Computed values

- reaction Ni(tmeda)Cl* + Al(CH3)2Cl2* → Ni(tmeda)(CH3)Cl* + Al(CH3)Cl2* on Al-terminated NiAl(100), tmeda: tetramethylethylenediamine: harmonic transition-state theory on rev-vdW-DF2 (remark: this method missed its lab check on barriers) log10 of the site-normalized forward rate constant in s⁻¹ at unit coverages, 200 °C -5.8, log10 of the site-normalized forward rate constant in s⁻¹ at unit coverages, 300 °C -2.7, log10 of the site-normalized forward rate constant in s⁻¹ at unit coverages, 400 °C -0.6
- reaction AlH₃(N(CH₃)₃)* → AlH₃* + N(CH₃)₃* on Mo(110) precovered with 5.3 Br per nm², supercell area of 1.12 nm²: harmonic transition-state theory on RPBE//rev-vdW-DF2 (remark: the layer rearranges into a higher form than its reference, and a lower one may exist; it may split as it lands; only an estimate, as no saddle converged; may be too fast, as any rise to the separated fragments isn't counted) decadic logarithm of the forward rate coefficient in s⁻¹ at 200 °C 1.4, decadic logarithm of the forward rate coefficient in s⁻¹ at 300 °C 3.7, decadic logarithm of the forward rate coefficient in s⁻¹ at 400 °C 5.3
- surface reaction CoH* + H* = Co* + H₂* on the (0001) facet of Co: harmonic transition-state theory on optB88-vdW//rev-vdW-DF2 (remark: the same calculation in rev-vdW-DF2 missed its lab check on barriers; the saddle is only one stage's, and another may be higher; DFT didn't follow the whole path) log10 of the site-normalized forward rate constant in s⁻¹ at unit coverages, 200 °C 4.3, log10 of the site-normalized forward rate constant in s⁻¹ at unit coverages, 300 °C 6.0, log10 of the site-normalized forward rate constant in s⁻¹ at unit coverages, 400 °C 7.2, log10 of the reverse rate coefficient in s⁻¹ per surface site at 300 °C, for unit coverages of the reacting species 9.7
- Cl loss from adsorbed SiH₂Cl₂ to give SiH₂Cl* and Cl* on the Co/Si termination of CoSi(100) after preadsorption of 3.4 CO/nm², supercell area of 1.17 nm²: harmonic transition-state theory on optB88-vdW//rev-vdW-DF2 (remark: the same calculation in rev-vdW-DF2 missed its lab check on clean surfaces' barriers; the barrier may be too high, as the path starts above the reactants' lowest state) decadic logarithm of the forward rate coefficient in s⁻¹ at 200 °C 5.4, decadic logarithm of the forward rate coefficient in s⁻¹ at 300 °C 6.7, decadic logarithm of the forward rate coefficient in s⁻¹ at 400 °C 7.6, log10 of the reverse rate coefficient in s⁻¹ per surface site at 300 °C, for unit coverages of the reacting species 5.6, log10 of the reactive sticking coefficient at 300 °C, neglecting site blocking by the layer 0.0